First-principles data

Ga3Al5As8 (space group P3m1) was studied in DFT (LDA), where its conduction-band effective mass equals 0.12 m_0.
Within r²SCAN+D3(BJ)-ATM, MgZnO2 (space group C2/m) (+2% uniaxial strain along [010]) is found to have an E(ε) − E(0) of 3.149 meV/atom and an axial stress under uniaxial loading (tensile positive) of 5.204 GPa.
Within DFT (PBE), a freestanding sheet of MoS2 (-0.8% biaxial strain in its plane) is found to have a conduction band minimum below the vacuum level of 4.06 eV.
Within DFT (LDA), wurtzite SiGe (space group P6_3mc) (-1.2% biaxial strain in the (11-20) plane) is found to have a V/N of 20.8 Å3/atom.
Within DFT (PBEsol), SnGe3 (space group P-3m1) (+3% biaxial strain in the (0001) plane) is found to have a lowest optical-branch frequency at the BZ center (negative for an imaginary mode) of 36.28 1/cm.
SrSn2As2 (space group R-3m) (+1.6% biaxial strain in the (0001) plane) was studied in DFT (PBEsol), where its lowest optical-branch frequency at the BZ center (negative for an imaginary mode) equals 63.60 1/cm.
Within DFT (r2SCAN), PdCuAuSn (space group Pmm2) (-1.2% biaxial strain in the (100) plane) is found to have a density of states within about 0.2 eV of the Fermi energy of 0.336 states/eV per atom, an E(ε) − E(0) of 2.440 meV/atom and a mean in-plane stress σ∥ (positive = tensile) of -1.902 GPa.
Within optB86b-vdW, TaAl (space group P-6m2) is found to have an E_f of -0.18 eV per atom. As measured, TaAl (phase not stated) has a formation enthalpy of -19.2 kcal/mol (298 K).
BaTi2HfO6 (space group R32) (at 9 GPa) was studied in DFT (r2SCAN), where its density of states within about 0.2 eV of the Fermi energy equals 0.304 states/eV per atom, its spin polarization P close to the Fermi level equals 71.88 % and its maximum local spin moment equals 0.763 μB.
Within DFT (PBE), LuIn3 (space group Pm-3m) is found to have a lowest optical-branch frequency at the BZ center (negative for an imaginary mode) of 83.48 1/cm.
Ge2Si3 (space group Imm2) (-0.5% uniaxial strain along [001]) was studied in DFT (PBEsol) (remark: doubtful: the gap is so narrow that the bands may be inverted), where its conduction-band effective mass equals 0.26 m_0.
Within DFT (PBEsol), Mn2SeTe (space group R-3m) (+2.4% shear strain between [11-20] and [1-100]) is found to have a mean nearest-neighbor separation of 2.666 Å, a minimum first-shell coordination distance d_min of Se of 2.614 Å and a longest Se bond length in the first coordination shell of 2.650 Å.
VPtTe4 (space group P2/m) was studied in DFT (LDA), where its density of states within about 0.2 eV of the Fermi energy equals 0.648 states/eV per atom, its spin polarization P close to the Fermi level equals 42.02 % and its maximum local spin moment equals 1.357 μB.
MnCo7 (space group Cmm2) was studied in DFT (PBE), where its V/N equals 11.1 Å3/atom.
Within PW91, Ru5Cu2Al3 (space group P2/m) (at 15 GPa) is found to have a density of states within about 0.2 eV of the Fermi energy of 0.997 states/eV per atom.
Cs2RbI3 (space group I4/mmm) (-1.5% uniaxial strain along [001]) was studied in r²SCAN+D3(BJ), where its calculated band gap equals 4.55 eV.